First-principles data

According to transition-state theory on r2SCAN+rVV10 (no better than guessing on published processes), the initial uptake of bis(cyclopentadienyl)ruthenium after the inhibitor acetic acid (100 Pa; a layer with a one-molecule gap in each cell wherever it stays) on bare ruthenium(0001) versus amorphous SiO2, OH coverage 4.1 nm⁻² (gas-phase precursor at a pressure of 10 Pa) (remark: this method missed its lab check on sticking probabilities; first steps on ideal surfaces, not a film's selectivity; one patch of a glass that a learned potential made; the slab has a lower form; this approach missed its lab check on selectivity; uptake on Ru(0001) is rough) has a log10 of the uptake rate on Ru(0001) over that on SiO2 (150 °C) of -3.9 and a log10 of the uptake rate on Ru(0001) over that on SiO2 (250 °C) of -3.1.